Calculated properties

Within LDA, MgHf$_{15}$C$_8$N$_8$ (P1) is found to have a shear elastic modulus of 204 GPa and a Young modulus of 489 GPa. Ag16FeAl7B8O32 (I-4) was studied in r2SCAN, where its shear elastic modulus equals 43 GPa and its Young modulus equals 119 GPa. Within r2SCAN+rVV10, HgCd$_5$Te$_6$ (P31m) is found to have a shear elastic modulus of 13 GPa and a Young modulus of 36 GPa. Li$_3$Al$_5$Te$_8$ (P1) was studied in r2SCAN+rVV10, where its shear elastic modulus equals 14 GPa and its Young modulus equals 37 GPa. Within r2SCAN, ZnTa$_2$O$_6$ (P$\bar{3}$) is found to have a shear elastic modulus of 57 GPa and a Young modulus of 151 GPa. Within r2SCAN, Nb3VO10 (C2/c) is found to have a shear elastic modulus of 41 GPa and a Young modulus of 91 GPa. Li$_2$Ca$_2$MgSn$_2$Te$_6$ (R$\bar{3}$m) was studied in r2SCAN+rVV10, where its shear elastic modulus equals 24 GPa and its Young modulus equals 60 GPa. Fe$_3$Ni$_4$Zn (P4/mmm) was studied in r2SCAN, where its shear elastic modulus equals 78 GPa and its Young modulus equals 205 GPa. Ba$_5$Hf$_{12}$N$_{18}$ (P$\bar{3}$1m) was studied in LDA, where its shear elastic modulus equals 113 GPa and its Young modulus equals 280 GPa. Within r2SCAN+rVV10, BaB$_2$S (P4/mmm) is found to have a shear elastic modulus of 42 GPa and a Young modulus of 106 GPa. Zr$_4$N$_5$ (I4/m) was studied in r2SCAN, where its shear elastic modulus equals 129 GPa and its Young modulus equals 321 GPa. Within r2SCAN, ZrNiSn (P$\bar{6}$2m) is found to have a shear elastic modulus of 73 GPa and a Young modulus of 186 GPa. As measured, ZrNiSn (half-Heusler, F-43m) has a shear modulus of 85 GPa (isotropic polycrystal, printed as c44, RUS) and a Young's modulus of 187.7 GPa (polycrystal, RUS). Ca$_5$Cu$_6$PbP$_6$ (P$\bar{3}$1m) was studied in r2SCAN, where its shear elastic modulus equals 48 GPa and its Young modulus equals 119 GPa. Ru$_2$HfSi (Fm$\bar{3}$m) was studied in r2SCAN+rVV10, where its shear elastic modulus equals 126 GPa and its Young modulus equals 323 GPa. Within r2SCAN, Li$_2$Mg$_{30}$Zn$_8$O$_{39}$ (Cmmm) is found to have a shear elastic modulus of 113 GPa and a Young modulus of 275 GPa. Within r2SCAN, Ba$_3$Sr$_4$O$_7$ (Immm) is found to have a shear elastic modulus of 46 GPa and a Young modulus of 116 GPa. Sr$_5$Mn$_5$O$_{13}$ (P4/m) was studied in r2SCAN+U, where its shear elastic modulus equals 87 GPa and its Young modulus equals 214 GPa. CaBeF$_4$ (I4$_1$/amd) was studied in r2SCAN, where its shear elastic modulus equals 31 GPa and its Young modulus equals 82 GPa. LiVO$_2$(OH)$_2$ (P2$_1$) was studied in r2SCAN+D4, where its shear elastic modulus equals 13 GPa and its Young modulus equals 34 GPa. Within r2SCAN, LiCa$_3$NiO$_6$ (R$\bar{3}$c) is found to have a shear elastic modulus of 32 GPa and a Young modulus of 89 GPa. Within r2SCAN, MgTi$_3$CN$_3$ (Pm$\bar{3}$m) is found to have a shear elastic modulus of 210 GPa and a Young modulus of 498 GPa. Within r2SCAN+rVV10, LiYMgTe3 (P6322) is found to have a shear elastic modulus of 27 GPa and a Young modulus of 68 GPa. Within r2SCAN, SrB2S4 (P21/c) is found to have a shear elastic modulus of 28 GPa and a Young modulus of 71 GPa. Within r2SCAN, Pb$_4$PtIr$_3$O$_{14}$ (Pmna) is found to have a shear elastic modulus of 95 GPa and a Young modulus of 241 GPa. Ba$_4$SrH$_4$(CN$_2$)$_3$ (P4/mbm) was studied in r2SCAN, where its shear elastic modulus equals 26 GPa and its Young modulus equals 66 GPa. CuNiO$_2$ (I4$_1$/amd) was studied in r2SCAN+U, where its shear elastic modulus equals 84 GPa and its Young modulus equals 218 GPa. hexagonal antiperovskite Ba$_3$SbN was studied in r2SCAN, where its shear elastic modulus equals 13 GPa and its Young modulus equals 34 GPa. Cs$_2$BaSn$_2$O$_6$ (I4/mmm) was studied in r2SCAN, where its shear elastic modulus equals 28 GPa and its Young modulus equals 72 GPa. Ti8C2N5 (P41212) was studied in r2SCAN, where its shear elastic modulus equals 175 GPa and its Young modulus equals 425 GPa. Within r2SCAN, CsIr$_2$Si$_2$ (I4/mmm) is found to have a shear elastic modulus of 32.6 GPa and a Young modulus of 80.4 GPa. Within r2SCAN+U, Sr$_2$ZnO$_3$ (Immm) is found to have a shear elastic modulus of 52 GPa and a Young modulus of 133 GPa. CaPt3O4 (Pm-3n) was studied in r2SCAN, where its shear elastic modulus equals 60 GPa and its Young modulus equals 164 GPa.